Computed values

In6As2Se3S (C2) was studied in PET-MAD-S 1.6 (machine-learned potential), where its bulk modulus equals 57 GPa.

Within HSE06, In2Au2TeSe3 (C2) is found to have a calculated smallest direct gap of 0.692 eV.

t-lanthanum niobate (uniaxial strain ∥ [001]: -3%) was studied in r²SCAN, where its mean transverse strain equals 0.705 %.

Within PBEsol, Co3RuZr2 (R-3m) is found to have a formation energy of -0.36 eV/atom.